Calculated properties

Q: What does r2SCAN give for O on Sb's site in zinc-blende GaSb (F-43m) (charge -1, O relaxed off the site)?
A: The smallest eigenvalue of the on-site force-constant matrix of O is 2.5 eV/Å², the intermediate principal on-site spring constant k_mid of oxygen is 10.1 eV/Å² and the on-site force constant of O along the stiffest direction is 12.1 eV/Å².